DFT results

Ti2NbVO8 (Imm2), (010) surface, 9.8 Å film / DFT (r2SCAN) / surface formation energy 0.76 J m-2
tantalum monophosphide (100) (#109), 6.6 Å film / DFT-PBEsol / work function φ 4.90 eV